Compound; Space group; Case; Method; Remark; Result
W₄Mn₂B; Fd3̄m; -; PBE; -; lattice constant a 11.47 Å
PbSnSSe; Amm2; +1.6% axial strain in the [100] direction; rev-vdW-DF2; -; volume 26.6 Å³ per atom
HfGeTiO₆; Imm2; -; PBEsol; doubtful; hole mass (harmonic mean over directions) 0.952 m_e
InGaAl₂P₄; R3m; +0.75% axial strain in the [0001] direction; GFN1-xTB (tight binding); -; "energy relative to the unstrained cell 0.457 meV/atom; uniaxial stress, positive in tension 0.860 GPa"
InSn; P6₃/mmc; -; MACE-MPA-0 (machine-learned potential); -; volume 29.7 Å³ per atom
TiVS₃Se; P3m1; -; LDA (VWN); -; net magnetic moment 0.05 μB per atom
Ge₃Si; C2/m; -; PET-MAD-S 1.6 (machine-learned potential); without LO-TO splitting; highest zone-center phonon frequency 462 cm⁻¹
CsMnI3; P63/mmc; +1.2% shear strain between [1-100] and [0001]; PBE; -; theoretical smallest direct gap 1.880 eV